Calculated properties

- SnPt₂S₃Se₃ in P3m1, #156, -2.4% biaxial (0001) strain at constant perpendicular cell length: r2SCAN+D3(BJ) electron effective mass 0.51 m_0
- Be₂CuScTe₄ in I4̄2m, #121: DFT-HSE06 ρ 5.023 g cm⁻³, average nearest-neighbor distance ⟨dNN⟩ 2.528 Å, unit-cell parameter a 5.796 Å, lattice constant c 12.54 Å, average distance from the Sc site to its 4 nearest neighbors 2.776 Å